Computed values

Task: estimate the RPBE result for the (101) orthorhombic Sn5Cu3Sr2 surface (Ibam).
Answer: energy of adsorption of COOH (GGA-RPBE) -0.76 eV, energy of adsorption of HCOO (GGA-RPBE) -1.59 eV and RPBE adsorption energy difference (COOH minus HCOO) 0.838 eV

Q: What does RPBE give for the (110) Heusler SnFeCo2 surface (Fm-3m)?
A: The energy of adsorption of COOH (GGA-RPBE) is -0.74 eV, the energy of adsorption of HCOO (GGA-RPBE) is -1.11 eV and the RPBE adsorption energy difference (COOH minus HCOO) is 0.37 eV.